DFT results

NaLiZnS₂ [P3m1] / LDA (remark: doubtful: it includes the strain energy of another functional's geometry) / ΔEf: -1.17 eV atom⁻¹
PuSe2 [P4/nmm], +1.5% biaxial strain in the (001) plane / PBEsol / density of states within about 0.2 eV of the Fermi energy: 2.115 states/eV per atom / spin polarization around the Fermi energy: 92.57 % / largest atomic spin magnetic moment: 4.773 μ_B / strain energy per atom: 5.410 meV/atom / mean in-plane stress (negative in compression): 2.549 GPa
HfZr₂CrN₄ [C2] / MACE-MPA-0 (machine-learned potential) / ΔEf: -1.41 eV atom⁻¹
YO3 [Cmcm] / SG4 / V/N: 11.2 Å³/atom
GaBN₂ [R3m] / PBEsol / K0: 247 GPa
LaMnRuP₂ [F222] / HSE06 (remark: doubtful: it includes the strain energy of another functional's geometry) / ΔEf: -0.76 eV atom⁻¹
C₄H₁₀N₄O₂ [P1̄], at 2 GPa / LDA (remark: doubtful: the cell may not be fully relaxed) / calculated minimum direct energy gap: 4.729 eV
KCo2F5 [Imma] / PBE+U / magnetic moment: 0.00 Bohr magnetons per atom
Nb₃TiO₈ [Pmmm] / LDA / density of states within about 0.4 eV of the Fermi energy: 0.510 states/eV per atom
Ca₂Pt₂In [C2/c] / PBEsol / V/N: 22.1 Å³/atom
Zr4Pt4SiGe3 [Pm] / vdW-DF2 / calculated band gap: 0.00 eV
MoGeO₄ [P4̄2₁m] / r2SCAN / V/N: 10.4 Å³/atom